DFT results

Q: What does r2SCAN+rVV10 give for the etch step (*Si)GeBr3 + HF(g) + H2O(g) → *SiH + GeBr3F(g) + H2O(g) (HF breaking the last Ge-Si back bond, with H2O as the proton's relay) on Si(111) with a monolayer of H (one on each outermost Si atom) (simulation cell of 1.15 nm²) (remark: its k-points omit Γ, so the gap may be too wide)?
A: The slab LUMO energy vs. vacuum after reaction, with any gas-phase product removed is -3.62 eV.

Q: What does RPBE ΔSCF on r2SCAN+rVV10 geometries give for an N atom (bonded to 2 C and Zr; one of 2 alike) of intact adsorbed Zr(NMe2)4 on Ir(111), with a quarter layer of O in fcc hollows (2×2) (coverage 0.98 per nm²) (remark: not checked against measurements)?
A: The ΔBE(N 1s) vs. N bonded to 2 C and Zr in Zr(NMe2)4(g), after adding the work function Φ of the adsorbate-free surface is 0.09 eV.